{"compound": "pair of neutral Na and Os atoms in vacuum", "system": "lowest state found, referenced to the free atoms", "method": "scalar-relativistic r2SCAN", "remark": "not checked against measurements; lacks spin-orbit coupling, which matters here", "energy relative to the separated atoms at R = 1.5 Å [eV]": 11.00, "energy relative to the separated atoms at R = 1.6 Å [eV]": 7.516, "energy relative to the separated atoms at R = 1.8 Å [eV]": 2.836, "energy relative to the separated atoms at R = 2 Å [eV]": 0.501, "energy relative to the separated atoms at R = 2.2 Å [eV]": -0.678, "energy relative to the separated atoms at R = 2.4 Å [eV]": -1.227}
{"compound": "pair of neutral Ag and Pb atoms in vacuum", "system": "lowest state found, referenced to the free atoms", "method": "scalar-relativistic r2SCAN", "remark": "not checked against measurements", "energy relative to the separated atoms at R = 0.9 Å [eV]": 514.6, "energy relative to the separated atoms at R = 1 Å [eV]": 327.5, "energy relative to the separated atoms at R = 1.1 Å [eV]": 213.1}
{"compound": "an isolated pair of neutral Li and S atoms", "system": "lowest electronic state found, relative to the separate atoms", "method": "scalar-relativistic MP2", "remark": "not checked against measurements", "energy relative to the separated atoms at R = 0.7 Å [eV]": 55.96, "energy relative to the separated atoms at R = 0.8 Å [eV]": 36.27, "energy relative to the separated atoms at R = 0.9 Å [eV]": 24.83, "energy relative to the separated atoms at R = 1 Å [eV]": 17.25, "energy relative to the separated atoms at R = 1.1 Å [eV]": 11.56, "energy relative to the separated atoms at R = 1.2 Å [eV]": 7.230}
{"compound": "pair of neutral Cu and Kr atoms in vacuum", "system": "lowest state found, referenced to the free atoms", "method": "scalar-relativistic CCSD(T)", "remark": "not checked against measurements", "energy relative to the separated atoms at R = 1.4 Å [eV]": 18.38, "energy relative to the separated atoms at R = 1.5 Å [eV]": 11.79, "energy relative to the separated atoms at R = 1.6 Å [eV]": 7.524, "energy relative to the separated atoms at R = 1.8 Å [eV]": 3.051, "energy relative to the separated atoms at R = 2 Å [eV]": 1.271, "energy relative to the separated atoms at R = 2.2 Å [eV]": 0.575}
{"compound": "pair of neutral N and Cr atoms in vacuum", "system": "lowest state found, referenced to the free atoms", "method": "scalar-relativistic r2SCAN", "remark": "not checked against measurements", "energy relative to the separated atoms at R = 0.35 Å [eV]": 1000.5, "energy relative to the separated atoms at R = 0.4 Å [eV]": 721.4, "energy relative to the separated atoms at R = 0.45 Å [eV]": 528.4, "energy relative to the separated atoms at R = 0.5 Å [eV]": 386.2, "energy relative to the separated atoms at R = 0.6 Å [eV]": 205.3, "energy relative to the separated atoms at R = 0.7 Å [eV]": 108.9}
{"compound": "an isolated pair of neutral Ar and Mo atoms", "system": "lowest electronic state found, relative to the separate atoms", "method": "scalar-relativistic LDA", "remark": "not checked against measurements", "energy relative to the separated atoms at R = 0.6 Å [eV]": 792.5, "energy relative to the separated atoms at R = 0.7 Å [eV]": 486.2, "energy relative to the separated atoms at R = 0.8 Å [eV]": 304.7, "energy relative to the separated atoms at R = 0.9 Å [eV]": 189.0, "energy relative to the separated atoms at R = 1 Å [eV]": 120.1, "energy relative to the separated atoms at R = 1.1 Å [eV]": 79.30}
{"compound": "an isolated pair of neutral He and Pb atoms", "system": "lowest electronic state found, relative to the separate atoms", "method": "scalar-relativistic MP2", "remark": "not checked against measurements; lacks spin-orbit coupling, which matters here", "energy relative to the separated atoms at R = 2 Å [eV]": 0.502, "energy relative to the separated atoms at R = 2.2 Å [eV]": 0.206, "energy relative to the separated atoms at R = 2.4 Å [eV]": 0.071, "energy relative to the separated atoms at R = 2.6 Å [eV]": 0.013}
{"compound": "an isolated pair of neutral Kr and Bi atoms", "system": "lowest electronic state found, relative to the separate atoms", "method": "scalar-relativistic CCSD(T)", "remark": "not checked against measurements", "energy relative to the separated atoms at R = 0.45 Å [eV]": 4972.5, "energy relative to the separated atoms at R = 0.5 Å [eV]": 3552.0, "energy relative to the separated atoms at R = 0.6 Å [eV]": 1945.5, "energy relative to the separated atoms at R = 0.7 Å [eV]": 1150.3, "energy relative to the separated atoms at R = 0.8 Å [eV]": 704.5, "energy relative to the separated atoms at R = 0.9 Å [eV]": 439.8}
{"compound": "an isolated pair of neutral Na and Lu atoms", "system": "lowest electronic state found, relative to the separate atoms", "method": "scalar-relativistic Hartree-Fock", "remark": "not checked against measurements", "energy relative to the separated atoms at R = 1.2 Å [eV]": 43.81, "energy relative to the separated atoms at R = 1.3 Å [eV]": 30.41, "energy relative to the separated atoms at R = 1.4 Å [eV]": 21.43, "energy relative to the separated atoms at R = 1.5 Å [eV]": 15.35, "energy relative to the separated atoms at R = 1.6 Å [eV]": 11.00, "energy relative to the separated atoms at R = 1.8 Å [eV]": 5.954}
{"compound": "pair of neutral Mn and Mo atoms in vacuum", "system": "lowest state found, referenced to the free atoms", "method": "scalar-relativistic Hartree-Fock", "remark": "not checked against measurements", "energy relative to the separated atoms at R = 2 Å [eV]": 3.546, "energy relative to the separated atoms at R = 2.2 Å [eV]": 1.973}
{"compound": "an isolated pair of neutral Ni and Sb atoms", "system": "lowest electronic state found, relative to the separate atoms", "method": "scalar-relativistic Hartree-Fock", "remark": "not checked against measurements", "energy relative to the separated atoms at R = 0.3 Å [eV]": 8869.0, "energy relative to the separated atoms at R = 0.35 Å [eV]": 5970.6, "energy relative to the separated atoms at R = 0.4 Å [eV]": 4175.3, "energy relative to the separated atoms at R = 0.45 Å [eV]": 3004.6, "energy relative to the separated atoms at R = 0.5 Å [eV]": 2145.8, "energy relative to the separated atoms at R = 0.6 Å [eV]": 1145.7}
{"compound": "pair of neutral Tc and La atoms in vacuum", "system": "lowest state found, referenced to the free atoms", "method": "scalar-relativistic CCSD(T)", "remark": "not checked against measurements", "energy relative to the separated atoms at R = 0.9 Å [eV]": 412.7, "energy relative to the separated atoms at R = 1 Å [eV]": 258.7, "energy relative to the separated atoms at R = 1.1 Å [eV]": 160.3, "energy relative to the separated atoms at R = 1.2 Å [eV]": 98.19, "energy relative to the separated atoms at R = 1.3 Å [eV]": 59.22, "energy relative to the separated atoms at R = 1.4 Å [eV]": 34.69}
{"compound": "pair of neutral Ti and Zr atoms in vacuum", "system": "lowest state found, referenced to the free atoms", "method": "scalar-relativistic r2SCAN", "remark": "not checked against measurements; r2SCAN's free Ti atom has a configuration that isn't the lowest in CCSD(T); r2SCAN's free Zr atom has a configuration that isn't the lowest in CCSD(T)", "energy relative to the separated atoms at R = 0.9 Å [eV]": 185.4, "energy relative to the separated atoms at R = 1 Å [eV]": 115.7, "energy relative to the separated atoms at R = 1.1 Å [eV]": 71.66, "energy relative to the separated atoms at R = 1.2 Å [eV]": 43.91, "energy relative to the separated atoms at R = 1.3 Å [eV]": 26.16, "energy relative to the separated atoms at R = 1.4 Å [eV]": 14.76}
{"compound": "pair of neutral As and Br atoms in vacuum", "system": "lowest state found, referenced to the free atoms", "method": "scalar-relativistic LDA", "remark": "not checked against measurements", "energy relative to the separated atoms at R = 1.2 Å [eV]": 55.58, "energy relative to the separated atoms at R = 1.3 Å [eV]": 35.34, "energy relative to the separated atoms at R = 1.4 Å [eV]": 21.67, "energy relative to the separated atoms at R = 1.5 Å [eV]": 12.48, "energy relative to the separated atoms at R = 1.6 Å [eV]": 6.355, "energy relative to the separated atoms at R = 1.8 Å [eV]": -0.277}
{"compound": "pair of neutral Ni and Cu atoms in vacuum", "system": "lowest state found, referenced to the free atoms", "method": "scalar-relativistic MP2", "remark": "not checked against measurements", "energy relative to the separated atoms at R = 0.8 Å [eV]": 230.7, "energy relative to the separated atoms at R = 0.9 Å [eV]": 138.8, "energy relative to the separated atoms at R = 1 Å [eV]": 83.13, "energy relative to the separated atoms at R = 1.1 Å [eV]": 49.88, "energy relative to the separated atoms at R = 1.3 Å [eV]": 18.16, "energy relative to the separated atoms at R = 1.4 Å [eV]": 10.64}
{"compound": "an isolated pair of neutral Ne and I atoms", "system": "lowest electronic state found, relative to the separate atoms", "method": "scalar-relativistic Hartree-Fock", "remark": "not checked against measurements", "energy relative to the separated atoms at R = 0.2 Å [eV]": 9521.4, "energy relative to the separated atoms at R = 0.25 Å [eV]": 5869.9, "energy relative to the separated atoms at R = 0.3 Å [eV]": 3894.5, "energy relative to the separated atoms at R = 0.35 Å [eV]": 2722.4, "energy relative to the separated atoms at R = 0.4 Å [eV]": 1943.9, "energy relative to the separated atoms at R = 0.45 Å [eV]": 1405.5}
{"compound": "an isolated pair of neutral H and Sb atoms", "system": "lowest electronic state found, relative to the separate atoms", "method": "scalar-relativistic r2SCAN", "remark": "not checked against measurements", "energy relative to the separated atoms at R = 1.2 Å [eV]": 1.497, "energy relative to the separated atoms at R = 1.3 Å [eV]": -0.398, "energy relative to the separated atoms at R = 1.4 Å [eV]": -1.558}
{"compound": "an isolated pair of neutral Nb and Mo atoms", "system": "lowest electronic state found, relative to the separate atoms", "method": "scalar-relativistic CCSD(T)", "remark": "not checked against measurements; less sure, as one determinant describes the pair poorly", "energy relative to the separated atoms at R = 1.5 Å [eV]": 7.042, "energy relative to the separated atoms at R = 1.6 Å [eV]": 1.137, "energy relative to the separated atoms at R = 1.8 Å [eV]": -3.500}
{"compound": "pair of neutral F and Sn atoms in vacuum", "system": "lowest state found, referenced to the free atoms", "method": "scalar-relativistic Hartree-Fock", "remark": "not checked against measurements", "energy relative to the separated atoms at R = 0.5 Å [eV]": 905.4, "energy relative to the separated atoms at R = 0.6 Å [eV]": 509.8, "energy relative to the separated atoms at R = 0.7 Å [eV]": 302.1, "energy relative to the separated atoms at R = 0.8 Å [eV]": 187.5, "energy relative to the separated atoms at R = 0.9 Å [eV]": 120.2, "energy relative to the separated atoms at R = 1 Å [eV]": 76.31}
{"compound": "an isolated pair of neutral Al and S atoms", "system": "lowest electronic state found, relative to the separate atoms", "method": "scalar-relativistic PBE0", "remark": "not checked against measurements", "energy relative to the separated atoms at R = 0.125 Å [eV]": 10563.4, "energy relative to the separated atoms at R = 0.15 Å [eV]": 7754.8, "energy relative to the separated atoms at R = 0.2 Å [eV]": 4520.8, "energy relative to the separated atoms at R = 0.25 Å [eV]": 2839.8, "energy relative to the separated atoms at R = 0.3 Å [eV]": 1905.0, "energy relative to the separated atoms at R = 0.35 Å [eV]": 1355.5}
{"compound": "pair of neutral Ar and Ba atoms in vacuum", "system": "lowest state found, referenced to the free atoms", "method": "scalar-relativistic CCSD(T)", "remark": "not checked against measurements", "energy relative to the separated atoms at R = 2.6 Å [eV]": 0.977, "energy relative to the separated atoms at R = 2.8 Å [eV]": 0.537, "energy relative to the separated atoms at R = 3 Å [eV]": 0.322, "energy relative to the separated atoms at R = 3.25 Å [eV]": 0.195, "energy relative to the separated atoms at R = 3.5 Å [eV]": 0.128, "energy relative to the separated atoms at R = 3.75 Å [eV]": 0.084}
{"compound": "pair of neutral Cd and In atoms in vacuum", "system": "lowest state found, referenced to the free atoms", "method": "scalar-relativistic LDA", "remark": "not checked against measurements", "energy relative to the separated atoms at R = 2.4 Å [eV]": -0.153, "energy relative to the separated atoms at R = 2.6 Å [eV]": -0.536, "energy relative to the separated atoms at R = 2.8 Å [eV]": -0.637}
{"compound": "pair of neutral Ne and Na atoms in vacuum", "system": "lowest state found, referenced to the free atoms", "method": "scalar-relativistic CCSD(T)", "remark": "not checked against measurements", "energy relative to the separated atoms at R = 0.35 Å [eV]": 788.3, "energy relative to the separated atoms at R = 0.4 Å [eV]": 554.7, "energy relative to the separated atoms at R = 0.45 Å [eV]": 400.0, "energy relative to the separated atoms at R = 0.5 Å [eV]": 295.9, "energy relative to the separated atoms at R = 0.6 Å [eV]": 175.3, "energy relative to the separated atoms at R = 0.7 Å [eV]": 116.2}
{"compound": "an isolated pair of neutral Na and Mo atoms", "system": "lowest electronic state found, relative to the separate atoms", "method": "scalar-relativistic r2SCAN", "remark": "not checked against measurements", "energy relative to the separated atoms at R = 1.1 Å [eV]": 57.71, "energy relative to the separated atoms at R = 1.2 Å [eV]": 38.89, "energy relative to the separated atoms at R = 1.3 Å [eV]": 26.46, "energy relative to the separated atoms at R = 1.4 Å [eV]": 18.26, "energy relative to the separated atoms at R = 1.5 Å [eV]": 12.77, "energy relative to the separated atoms at R = 1.6 Å [eV]": 8.870}